DFT results

r²SCAN molecular dynamics gives a knocked-on selenium atom in WSe2 (2H polytype, coordination 3 to W, 168-atom box at 0 K, r2SCAN+rVV10-relaxed lattice, recoil direction about 3° from [11-20], 47° away from a neighbour bond, impact parameter 0.2 Å relative to the Se atom 3.3 Å ahead) (remark: not checked against measurements) an energy stored in the relaxed damage (after a recoil of 29.7 eV) of 6.82 eV.